{"formula": "the aqueous cleavage of the Ge-Sn bond of Ge(OH)3-SnH3 (a cluster model of GeSn) by HF", "case": "3 further explicit waters, etchant at 1 mol/L, an alternative to the lowest path found, associative path", "xc": "LC-ωPBE-D3(BJ)/SMD//B3LYP-D4", "remark": "this method missed its lab check; the vibrations don't confirm a saddle", "ΔG‡(25 °C, largest rise from reactants or any earlier minimum) [kJ mol⁻¹]": 168.4}
{"formula": "H2SO4-assisted hydrolysis of the Si–O bond in Si(OSiH3)2(CH3)-OSiH3 (a low-k organosilicate cluster model) in aqueous solution", "case": "3 further explicit waters, etchant at 1 mol/L, its parts already together, an alternative to the lowest path found, associative path", "xc": "LC-ωPBE-D3(BJ)/SMD//B3LYP-D4", "remark": "this method missed its lab check", "ΔG‡(25 °C, largest rise from reactants or any earlier minimum) [kJ mol⁻¹]": 93.7}
{"formula": "Si–O bond-breaking reaction of the SiO2 model cluster Si(OSiH3)(OH)2-OSiH3 with HO2⁻ (O–O bond retained) in water", "case": "3 further explicit waters, etchant at 1 mol/L, associative path", "xc": "ωB97M-V/SMD//B3LYP-D4", "remark": "this method missed its lab check", "ΔG‡(25 °C, largest rise from reactants or any earlier minimum) [kJ mol⁻¹]": 66.0, "log₁₀(k_TST/s⁻¹) per bond (25 °C, [etchant] = 1 M)": 1.2, "decimal logarithm of the second-order Eyring rate coefficient per bond in dm³ mol⁻¹ s⁻¹ at 25 °C and infinite dilution": 4.2}
{"formula": "Ga-P hydrolysis step in acidic wet etching of GaP (modeled by the Ga(OH)2(H2O)-PH2 cluster) with aqueous H3O⁺", "case": "6 further explicit waters, etchant at 1 mol/L, hydrolysis", "xc": "ωB97M-V/C-PCM//B3LYP-D4", "remark": "this method missed its lab check; the metal has fewer neighbors than in many solids, so may react far more easily than its film; the metal may hold too few waters; ωB97M-V's barriers on metals are below measured ones", "ΔG‡(25 °C, largest rise from reactants or any earlier minimum) [kJ mol⁻¹]": 74.1, "log₁₀(k_TST/s⁻¹) per bond (25 °C, [etchant] = 1 M)": -0.2}
{"formula": "aqueous cleavage of the Si-Si bond of SiH2-SiH2 in the ring SiH2(SiH2)5 (a cluster model of amorphous silicon) by water", "case": "3 further explicit waters, in pure water, associative path", "xc": "LC-ωPBE-D3(BJ)/SMD//B3LYP-D4", "remark": "this method missed its lab check", "ΔG‡(25 °C, largest rise from reactants or any earlier minimum) [kJ mol⁻¹]": 139.6, "base-10 logarithm of the per-bond Eyring rate (s⁻¹) in neat water at 25 °C": -11.7}
{"formula": "the aqueous cleavage of the Si-Ge bond of SiF3-GeH3 (a cluster model of SiGe) by OH⁻", "case": "3 further explicit waters, etchant at 1 mol/L, associative path", "xc": "ωB97M-V/C-PCM//B3LYP-D4", "remark": "this method missed its lab check; ωB97M-V's barriers for Ge and SiGe are far above those from measured etch rates", "ΔG‡(25 °C, largest rise from reactants or any earlier minimum) [kJ mol⁻¹]": 45.7, "log₁₀(k_TST/s⁻¹) per bond (25 °C, [etchant] = 1 M)": 4.8}
{"formula": "aqueous cleavage of the Si-Cl bond of Si(OSiH3)2(OH)-Cl (a cluster model of SiO2 with leftover Cl) by HF", "case": "3 further explicit waters, etchant at 1 mol/L, associative path", "xc": "ωB97M-V/C-PCM//B3LYP-D4", "remark": "this method missed its lab check", "ΔG‡(25 °C, largest rise from reactants or any earlier minimum) [kJ mol⁻¹]": 51.7, "log₁₀(k_TST/s⁻¹) per bond (25 °C, [etchant] = 1 M)": 3.7}
{"formula": "the aqueous cleavage of the Si-N bond of Si(OH)3-NH2 (a cluster model of silicon nitride) by HF2⁻", "case": "3 further explicit waters, etchant at 1 mol/L, associative path", "xc": "DLPNO-CCSD(T)/CBS//B3LYP-D4 plus ωB97M-V/SMD solvation", "remark": "this method missed its lab check; ωB97M-V's Si-N barriers are far below those from measured etch rates", "ΔG‡(25 °C, largest rise from reactants or any earlier minimum) [kJ mol⁻¹]": 39.1, "log₁₀(k_TST/s⁻¹) per bond (25 °C, [etchant] = 1 M)": 5.9}
{"formula": "the aqueous cleavage of the Si-N bond of Si(NH2)3-NH2 (a cluster model of silicon nitride) by HF2⁻ with NH4⁺", "case": "3 further explicit waters, etchant at 1 mol/L, its parts already together, associative path", "xc": "r2SCAN-D4/SMD//B3LYP-D4", "remark": "this method missed its lab check; ωB97M-V's Si-N barriers are far below those from measured etch rates", "ΔG‡(25 °C, largest rise from reactants or any earlier minimum) [kJ mol⁻¹]": 25.2, "log10(k_Eyring/s⁻¹) per bond at 25 °C with 1 mol/L pre-associated etchant": 8.4}
{"formula": "the aqueous cleavage of the Si-H bond of SiH2(SiH3)-H (a cluster model of silicon) by OH⁻", "case": "3 further explicit waters, etchant at 1 mol/L, an alternative to the lowest path found, associative path", "xc": "LC-ωPBE-D3(BJ)/SMD//B3LYP-D4", "remark": "this method missed its lab check", "ΔG‡(25 °C, largest rise from reactants or any earlier minimum) [kJ mol⁻¹]": 83.4}
{"formula": "reaction Si(CH3)3-OSi(OH)3 + H2PO4⁻ (aqueous Si–O cleavage, cluster model for silylated oxides or low-k films)", "case": "3 further explicit waters, etchant at 1 mol/L, direct path with no adduct", "xc": "PBE0-D3(BJ)/SMD//B3LYP-D4", "remark": "this method missed its lab check", "ΔG‡(25 °C, largest rise from reactants or any earlier minimum) [kJ mol⁻¹]": 120.1, "log₁₀(k_TST/s⁻¹) per bond (25 °C, [etchant] = 1 M)": -8.2}
{"formula": "oxidation of the Si–Si bond in the silicon cluster model SiH(OH)2-SiH3 by HO2⁻ in aqueous solution", "case": "3 further explicit waters, etchant at 1 mol/L, multistep oxidation", "xc": "LC-ωPBE-D3(BJ)/SMD//B3LYP-D4", "remark": "this method missed its lab check", "ΔG‡(25 °C, largest rise from reactants or any earlier minimum) [kJ mol⁻¹]": 51.1, "log₁₀(k_TST/s⁻¹) per bond (25 °C, [etchant] = 1 M)": 3.8}
{"formula": "Si–Si bond cleavage in the silicon cluster model SiH3-SiH3 by HF in water", "case": "3 further explicit waters, etchant at 1 mol/L, an alternative to the lowest path found, direct path with no adduct", "xc": "ωB97M-V/C-PCM//B3LYP-D4", "remark": "this method missed its lab check", "ΔG‡(25 °C, largest rise from reactants or any earlier minimum) [kJ mol⁻¹]": 120.7}
{"formula": "Si–H bond-breaking reaction of Si(GeH3)2(SiH3)–H, a cluster model for SiGe, with OH⁻(aq)", "case": "3 further explicit waters, etchant at 1 mol/L, associative path", "xc": "PBE0-D3(BJ)/SMD//B3LYP-D4", "remark": "this method missed its lab check", "ΔG‡(25 °C, largest rise from reactants or any earlier minimum) [kJ mol⁻¹]": 77.3, "log₁₀(k_TST/s⁻¹) per bond (25 °C, [etchant] = 1 M)": -0.8}
{"formula": "the aqueous cleavage of the Si-N bond of Si(OH)2-NH in the ring Si(OH)2NH(SiH2NH)2 (a cluster model of silicon nitride) by water (helped by H3PO4)", "case": "3 further explicit waters, etchant at 1 mol/L, associative path", "xc": "PBE0-D3(BJ)/SMD//B3LYP-D4", "remark": "this method missed its lab check; ωB97M-V's Si-N barriers are far below those from measured etch rates", "ΔG‡(25 °C, largest rise from reactants or any earlier minimum) [kJ mol⁻¹]": 41.7, "log₁₀(k_TST/s⁻¹) per bond (25 °C, [etchant] = 1 M)": 5.5}
{"formula": "the aqueous cleavage of the Ga-N bond of [Ga(OH)3-NH2]⁻ (a cluster model of GaN in an alkali) by F⁻", "case": "3 further explicit waters, etchant at 1 mol/L, a path on which the metal first binds the new group", "xc": "ωB97M-V/C-PCM//B3LYP-D4", "remark": "this method missed its lab check; continuum solvation is poor at so high a charge; the metal has fewer neighbors than in many solids, so may react far more easily than its film; the metal may hold too few waters; ωB97M-V's barriers on metals are below measured ones", "ΔG‡(25 °C, largest rise from reactants or any earlier minimum) [kJ mol⁻¹]": 50.1, "log₁₀(k_TST/s⁻¹) per bond (25 °C, [etchant] = 1 M)": 4.0}
{"formula": "oxidation of the Si–Si bond in the silicon cluster model Si(SiH3)3-SiH3 by HO2⁻ in aqueous solution", "case": "3 further explicit waters, etchant at 1 mol/L, an alternative to the lowest path found, multistep oxidation", "xc": "PBE0-D3(BJ)/SMD//B3LYP-D4", "remark": "this method missed its lab check; a structure keeps a stray imaginary mode", "ΔG‡(25 °C, largest rise from reactants or any earlier minimum) [kJ mol⁻¹]": 42.6}
{"formula": "HF-assisted hydrolysis of the Si–O bond in Si(OSiH3)2(CH3)-OSiH3 (a low-k organosilicate cluster model) in aqueous solution", "case": "3 further explicit waters, etchant at 1 mol/L, direct path with no adduct", "xc": "ωB97M-V/SMD//B3LYP-D4", "remark": "this method missed its lab check", "ΔG‡(25 °C, largest rise from reactants or any earlier minimum) [kJ mol⁻¹]": 105.0, "log₁₀(k_TST/s⁻¹) per bond (25 °C, [etchant] = 1 M)": -5.6, "decimal logarithm of the second-order Eyring rate coefficient per bond in dm³ mol⁻¹ s⁻¹ at 25 °C and infinite dilution": -5.6}
{"formula": "Al-As hydrolysis step in acidic wet etching of AlAs (modeled by the AlCl2(H2O)-AsH2 cluster) with aqueous H3O⁺", "case": "3 further explicit waters, etchant at 1 mol/L, hydrolysis", "xc": "PBE0-D3(BJ)/SMD//B3LYP-D4", "remark": "this method missed its lab check; the metal has fewer neighbors than in many solids, so may react far more easily than its film; the metal may hold too few waters; ωB97M-V's barriers on metals are below measured ones", "ΔG‡(25 °C, largest rise from reactants or any earlier minimum) [kJ mol⁻¹]": 28.5, "log₁₀(k_TST/s⁻¹) per bond (25 °C, [etchant] = 1 M)": 7.8}
{"formula": "SiH2(OH)-Si(SiH3)(GeH3)2/H2O etch reaction (SiGe cluster model, Si-Si bond breaking, aqueous)", "case": "3 further explicit waters, in pure water, an alternative to the lowest path found, associative path", "xc": "PBE0-D3(BJ)/SMD//B3LYP-D4", "remark": "this method missed its lab check", "ΔG‡(25 °C, largest rise from reactants or any earlier minimum) [kJ mol⁻¹]": 82.2}
{"formula": "bond-breaking attack of HF with HOAc on the Si–Si bond of the Si model cluster Si(SiH3)(OH)2-SiH3 in water", "case": "3 further explicit waters, etchant at 1 mol/L, its parts already together, an alternative to the lowest path found, associative path", "xc": "r2SCAN-D4/SMD//B3LYP-D4", "remark": "this method missed its lab check", "ΔG‡(25 °C, largest rise from reactants or any earlier minimum) [kJ mol⁻¹]": 76.1}
{"formula": "the aqueous cleavage of the Ge-N bond of Ge(OH)3-NHGe(OH)3 (a cluster model of the oxidised surface of a nitride of Ge) by acid hydrolysis with H3O⁺", "case": "3 further explicit waters, etchant at 1 mol/L, associative path", "xc": "PBE0-D3(BJ)/SMD//B3LYP-D4", "remark": "this method missed its lab check; a lower path may exist", "ΔG‡(25 °C, largest rise from reactants or any earlier minimum) [kJ mol⁻¹]": 36.0, "log₁₀(k_TST/s⁻¹) per bond (25 °C, [etchant] = 1 M)": 6.5}
{"formula": "HF2⁻-induced Si–Si cleavage of Si(OH)3-SiH3 in water (cluster model for Si)", "case": "3 further explicit waters, etchant at 1 mol/L, associative path", "xc": "LC-ωPBE-D3(BJ)/SMD//B3LYP-D4", "remark": "this method missed its lab check", "ΔG‡(25 °C, largest rise from reactants or any earlier minimum) [kJ mol⁻¹]": 69.6, "log₁₀(k_TST/s⁻¹) per bond (25 °C, [etchant] = 1 M)": 0.6}
{"formula": "the aqueous cleavage of the Zr-N bond of ZrF3-NHZr(OH)3 (a cluster model of the oxidised surface of a nitride of Zr) by HF2⁻", "case": "3 further explicit waters, etchant at 1 mol/L, an alternative to the lowest path found, a path on which the metal first binds the new group", "xc": "PBE0-D3(BJ)/SMD//B3LYP-D4", "remark": "this method missed its lab check; the metal has fewer neighbors than in many solids, so may react far more easily than its film; the metal may hold too few waters; ωB97M-V's barriers on metals are below measured ones; forms with a further bridge, which can be much lower, were left out", "ΔG‡(25 °C, largest rise from reactants or any earlier minimum) [kJ mol⁻¹]": 84.8}
{"formula": "cleavage of the Si-N bond in Si(NHSiH3)2F-NHSiH3 (Si3N4 cluster model) by aqueous HF in the presence of acetic acid", "case": "3 further explicit waters, etchant at 1 mol/L, its parts already together, an alternative to the lowest path found, associative path", "xc": "PBE0-D3(BJ)/SMD//B3LYP-D4", "remark": "this method missed its lab check; ωB97M-V's Si-N barriers are far below those from measured etch rates", "ΔG‡(25 °C, largest rise from reactants or any earlier minimum) [kJ mol⁻¹]": 48.9}
{"formula": "aqueous oxidation of the Si-Si bond of SiH3-SiH3 (a cluster model of silicon) by HO2⁻", "case": "3 further explicit waters, etchant at 1 mol/L, an alternative to the lowest path found, multistep oxidation", "xc": "PBE0-D3(BJ)/SMD//B3LYP-D4", "remark": "this method missed its lab check", "ΔG‡(25 °C, largest rise from reactants or any earlier minimum) [kJ mol⁻¹]": 50.6}
{"formula": "aqueous-phase Si–Br bond breaking induced by the HF2⁻ ion in SiH2(SiH3)–Br (model cluster for halogen-etched silicon)", "case": "3 further explicit waters, etchant at 1 mol/L, associative path", "xc": "ωB97M-V/SMD//B3LYP-D4", "remark": "this method missed its lab check; rough, as its top isn't a saddle", "ΔG‡(25 °C, largest rise from reactants or any earlier minimum) [kJ mol⁻¹]": 31.4, "log₁₀(k_TST/s⁻¹) per bond (25 °C, [etchant] = 1 M)": 7.3}
{"formula": "aqueous cleavage of the Si-H bond of Si-H on the dimer of a nine-atom cage cut from Si(100) and capped with H (a cluster model of silicon) by OH⁻", "case": "3 further explicit waters, etchant at 1 mol/L, associative path", "xc": "ωB97M-V/C-PCM//B3LYP-D4", "remark": "this method missed its lab check", "ΔG‡(25 °C, largest rise from reactants or any earlier minimum) [kJ mol⁻¹]": 67.7, "log₁₀(k_TST/s⁻¹) per bond (25 °C, [etchant] = 1 M)": 0.9}
{"formula": "HCl attack on Ga(OH)2(H2O)–OSn(OH)3 with rupture of the Ga–O bond in aqueous solution (molecular model of indium, gallium, zinc or tin oxides such as IGZO or ITO)", "case": "3 further explicit waters, etchant at 1 mol/L, its parts already together, a path on which the metal first binds the new group", "xc": "PBE0-D3(BJ)/SMD//B3LYP-D4", "remark": "this method missed its lab check; the vibrations don't confirm a saddle; the metal has fewer neighbors than in many solids, so may react far more easily than its film; the metal may hold too few waters; ωB97M-V's barriers on metals are below measured ones; forms with a further bridge, which can be much lower, were left out", "ΔG‡(25 °C, largest rise from reactants or any earlier minimum) [kJ mol⁻¹]": 23.0, "log10(k_Eyring/s⁻¹) per bond at 25 °C with 1 mol/L pre-associated etchant": 8.8}
{"formula": "aqueous Sc-O scission with F⁻ as the etching species (Sc(OH)F(H2O)-OSc(OH)2(H2O) cluster for Sc2O3)", "case": "3 further explicit waters, etchant at 1 mol/L, a path on which the metal first binds the new group", "xc": "ωB97M-V/SMD//B3LYP-D4", "remark": "this method missed its lab check; the metal has fewer neighbors than in many solids, so may react far more easily than its film; the metal may hold too few waters; ωB97M-V's barriers on metals are below measured ones; forms with a further bridge, which can be much lower, were left out", "ΔG‡(25 °C, largest rise from reactants or any earlier minimum) [kJ mol⁻¹]": 52.4, "log₁₀(k_TST/s⁻¹) per bond (25 °C, [etchant] = 1 M)": 3.6}
{"formula": "HCl-mediated Ta–O bond scission in the Ta2O5 model cluster TaO(OH)2-OTaO(OH)2 in water", "case": "3 further explicit waters, etchant at 1 mol/L, its parts already together, an alternative to the lowest path found, a path on which the metal first binds the new group", "xc": "r2SCAN-D4/SMD//B3LYP-D4", "remark": "this method missed its lab check; rough, as a constrained structure stands in for a saddle; the metal has fewer neighbors than in many solids, so may react far more easily than its film; the metal may hold too few waters; ωB97M-V's barriers on metals are below measured ones; forms with a further bridge, which can be much lower, were left out", "ΔG‡(25 °C, largest rise from reactants or any earlier minimum) [kJ mol⁻¹]": 39.7}
{"formula": "the aqueous cleavage of the Si-Si bond of Si(OSiH3)2(SiH3)-SiH3 (a cluster model of silicon under its native oxide) by HF2⁻", "case": "3 further explicit waters, etchant at 1 mol/L, associative path", "xc": "r2SCAN-D4/SMD//B3LYP-D4", "remark": "this method missed its lab check; B3LYP-D4 and ωB97M-V disagree, so the saddle may be misplaced", "ΔG‡(25 °C, largest rise from reactants or any earlier minimum) [kJ mol⁻¹]": 58.8, "log₁₀(k_TST/s⁻¹) per bond (25 °C, [etchant] = 1 M)": 2.5}